Within PBEsol ΔSCF on HSE06 geometries, an O atom (bonded to 3 Al at 1.79 to 1.80 Å; 5.2 Å into the amorphous Al2O3 from the interface) in a stack of a-Al2O3 on ZnO(11-20) (remark: atoms' shifts narrowly missed their lab check; one small model of the interface; includes this model's interface dipole) is found to have an O 1s core-electron binding energy shift (ΔCEBE), with the ZnO interior average set to zero of 0.97 eV, an O 1s core-level shift in the initial-state approximation, referenced to the mean line inside the ZnO of -0.42 eV and a total minus initial-state O 1s core-level shift (both relative to the mean line inside the ZnO) of 1.39 eV.
An O atom (neighbours Ga at 1.87 Å (which has 5 O), Ga at 1.89 Å (5 O), In at 2.07 Å (5 O); 3.64 Å from the defect) at an O vacancy (charge +2; the missing O was bonded to 3 In; nearest metals In at 1.9 Å, In at 2.3 Å, In at 2.4 Å, In at 3.1 Å and Ga at 3.2 Å) in a-InGaO (In:Ga = 1:1) was studied in HSE06 ΔSCF on r2SCAN geometries (remark: not checked against measurements; a learned potential made the glass; without the cell's charged background, about 0.2 eV higher per unit of positive charge), where its O 1s BE shift vs. mean O BE of the defect-free film equals -0.42 eV.
An O atom (neighbours Zn at 2.08 Å (which has 4 O), In at 2.18 Å (6 O), In at 2.19 Å (5 O), In at 2.27 Å (5 O)) in InGaZnO4 (amorphous, low density, 4.75 g/cm³) (quenched sample no. 3, free of defects) was studied in LAK ΔSCF on r2SCAN geometries (remark: not checked against measurements; a learned potential made the glass), where its O 1s BE shift vs. mean O BE of the defect-free film equals 0.02 eV.
The As_O defect in α-quartz SiO2 (charge -1, atom: O with 2 Si at 1.59 to 1.64 Å, 3.0 Å from the defect) was studied in HSE06 ΔSCF on r2SCAN geometries (remark: such values missed their lab check), where its ΔBE(O 1s) vs. defect-free bulk equals -1.48 eV.
An O atom (neighbours Zn at 1.98 Å (which has 4 O), In at 2.15 Å (6 O), In at 2.20 Å (6 O); 2.67 Å from the defect) at interstitial H (charge -1; as H on metal; nearest metals Zn at 1.7 Å, In at 1.8 Å, Zn at 2.6 Å, Zn at 3.1 Å and Ga at 3.2 Å) in non-crystalline In–Ga–Zn oxide with [In]:[Ga]:[Zn] = 5:1:3 was studied in r2SCAN ΔSCF (remark: not checked against measurements; a learned potential made the glass; usually not the lowest form at this charge; without the cell's charged background, about 0.2 eV higher per unit of positive charge), where its O 1s BE shift vs. mean O BE of the defect-free film equals -0.70 eV.
Within RPBE ΔSCF on r2SCAN+rVV10 geometries, an O atom (in CO; bonded to C) of reacted Mo(CO)6 (split into C5MoO5 (on Al and Ni) and CO (on Ni)) on bare (110) face of NiAl (surface coverage 1.08 nm⁻²) (remark: not checked against measurements; other products may be lower) is found to have a chemical shift ΔE_b of the O 1s photoelectron line against C-bonded O in Mo hexacarbonyl vapour, on adding the substrate's work function before adsorption of -2.66 eV.
Within HSE06 ΔSCF on r2SCAN geometries, the O atom (of those within 4 Å) whose 1s level changes most at an O vacancy holding one H (charge +1) in a-InZnO (In:Zn = 5:1) (remark: not checked against measurements; a learned potential made the glass; without the cell's charged background, about 0.2 eV higher per unit of positive charge) is found to have a site-averaged O 1s CLS (6 sites, site BE minus mean O BE in the defect-free film) of 0.26 eV, a lowest O 1s core-level shift among 6 sites, relative to the mean O 1s binding energy of the defect-free film of -0.23 eV and a shift in O 1s core-electron binding energy (ΔCEBE) from the O average of the film without defects, maximum of 6 sites of 0.73 eV.
Within r2SCAN ΔSCF, an O atom (of a hydroxyl; neighbours Ga at 1.89 Å (which has 5 O), In at 2.18 Å (5 O); H at 0.976 Å; 0.98 Å from the defect) at interstitial H (charge -1; as a hydroxyl; nearest metals Zn at 2.3 Å, Ga at 2.4 Å, In at 2.6 Å, In at 2.6 Å and In at 2.9 Å) in amorphous In-Ga-Zn oxide (In:Ga:Zn = 10:1:1) (remark: a learned potential made the glass; it may ionize in a larger cell; metals trap two of the electrons, and in HSE06 such forms are almost never as stable as charge +1; includes a lasting rearrangement of the glass; without the cell's charged background, about 0.2 eV higher per unit of positive charge) is found to have an O 1s BE shift vs. mean O BE of the defect-free film of 1.81 eV.